DFT results

tetragonal ordered InSb0.75P0.25 (No. 121) by r2SCAN+rVV10 -> V/N 32 Å³ per atom
orthorhombic Ca2TmNbO6 (No. 44), (100) face by DFT (r2SCAN) (remark: perhaps lowered by a distortion) -> surface energy σ 0.9 J/m²
TaB (Cmcm) by the Boltzmann equation for a metal (r2SCAN, scaled by Ziman's formula, with PBEsol's spin-orbit correction) -> phonon contribution to the electrical resistivity at 77 K (Ziman formula) 1.11 uOhm cm
orthorhombic Sr2La2O5 (No. 63) by PBE0 -> calculated minimum direct band gap 5.37 eV, calculated E_g^SOC 5.27 eV, mass per unit volume 5.65 g cm⁻³, energy relative to competing phases 63 meV per atom
orthorhombic ordered Zr0.75Ti0.25O2 (No. 42) by DFT (r2SCAN) -> mass per unit volume 5.62 g cm⁻³, cohesive energy 7.32 eV atom⁻¹
PbZr2O6 (P-31m) by hybrid DFT (HSE06) -> optical birefringence at a wavelength of 193 nm based on the HSE06 electronic structure 0.429, refractive index n at 193 nm from the HSE06 band structure 2.49
tetragonal ordered Mg0.5Zn0.5S (No. 115) by hybrid DFT (HSE06) -> calculated minimum direct band gap 3.81 eV
B2 GdAl, (111) face by DFT (r2SCAN) -> workfunction 3.6 eV
tetragonal Zr4TiSiSb2 (No. 140) by DFT (r2SCAN) (remark: the magnetic order is undecided) -> net spin moment 0.0 Bohr magnetons per atom
rhombohedral ScHfN2 (No. 166) by DFT (r2SCAN) -> formation enthalpy -2.1 eV atom⁻¹
monoclinic Pr6N5 (No. 12), (131) face by DFT (r2SCAN) -> surface energy σ 0.8 J/m²
orthorhombic FeGa2O4 (No. 74) by DFT (r2SCAN) -> mass per unit volume 5.92 g cm⁻³, energy relative to competing phases 57 meV per atom, cohesive energy 4.94 eV atom⁻¹
monoclinic Cu2CdSiSe3S (No. 8), (010) face by DFT (r2SCAN) -> surface energy σ 0.5 J/m²
T2-MgAl2C2 (P-3m1) by hybrid DFT (HSE06) -> formation enthalpy -0.1 eV atom⁻¹
Zr2TcRu (Fm-3m) by DFT (r2SCAN) -> shear modulus 87 GPa, Young's modulus 227 GPa
orthorhombic Mn2Ni (No. 62) by DFT (r2SCAN) -> formation enthalpy -0.2 eV atom⁻¹